Simulation summary

We ran SevenNet-l3i5+D3(BJ) (machine-learned potential) on In2GaAlO6 (space group Cm) and found that its minimum optical phonon frequency ω_min at the Γ point (imaginary modes negative) is 43.63 cm^-1. When CuAu-ordered GaInSb2 (space group P-4m2) is calculated with PET-OMAD-S (machine-learned potential), the minimum optical phonon frequency ω_min at the Γ point (imaginary modes negative) is 44.71 cm^-1. Experiment gives unstrained Cs2PtCl6 (cubic I1_1, Fm-3m) a refractive index of 1.757 (at 589 nm). When vacancy-ordered double perovskite Cs2PtCl6 (under biaxial strain of +1.5% in the (001) plane) is calculated with PBEsol, the minimum optical phonon frequency ω_min at the Γ point (imaginary modes negative) is 45.45 cm^-1, the average high-frequency dielectric constant is 3.192 and the orientationally averaged refractive index in the long-wavelength limit is 1.787. We ran CHGNet 0.3.0+D3(BJ) (machine-learned potential) on cubic CsPbF3 (space group Pm-3m) (uniaxial [001] strain of -0.5%) and found that its minimum optical phonon frequency ω_min at the Γ point (imaginary modes negative) is 16.58 cm^-1. When rhombohedral GeTe is calculated with PBEsol, the minimum optical phonon frequency ω_min at the Γ point (imaginary modes negative) is 79.63 cm^-1. Experimentally, unstrained LiBaF3 (Pm-3m) has a refractive index of 1.544 (at 632.8 nm). When cubic LiBaF3 (space group Pm-3m) (+3% [110]/[001] shear strain) is calculated with PBEsol, the minimum optical phonon frequency ω_min at the Γ point (imaginary modes negative) is 116.8 cm^-1, the average high-frequency dielectric constant is 2.683 and the orientationally averaged refractive index in the long-wavelength limit is 1.638. When YCd4SbO4 (space group P4/mmm) is calculated with PBE, the minimum optical phonon frequency ω_min at the Γ point (imaginary modes negative) is 37.45 cm^-1. We ran MACE-MPA-0 (machine-learned potential) on rhombohedral Y2ZnO4 (space group R3m) and found that its minimum optical phonon frequency ω_min at the Γ point (imaginary modes negative) is 79.74 cm^-1. When NbW2MoS8 (space group P3m1) is calculated with GFN1-xTB (tight binding), the minimum optical phonon frequency ω_min at the Γ point (imaginary modes negative) is 10.57 cm^-1. When cubic Pb2ZrHfO6 (space group Fm-3m) is calculated with MACE-MPA-0 (machine-learned potential), the minimum optical phonon frequency ω_min at the Γ point (imaginary modes negative) is -167.5 cm^-1. We ran PBEsol on tetragonal SrMgF4 (space group P4/nmm) and found that its minimum optical phonon frequency ω_min at the Γ point (imaginary modes negative) is -114.4 cm^-1, its average high-frequency dielectric constant is 2.280, its orientationally averaged refractive index in the long-wavelength limit is 1.510 and its birefringence n_∥ − n_⊥ relative to the optic axis is 0.017. When rhombohedral Sb2Se2Te (space group R-3m) (under biaxial strain of +1% in the (0001) plane) is calculated with r²SCAN+rVV10, the minimum optical phonon frequency ω_min at the Γ point (imaginary modes negative) is 43.14 cm^-1.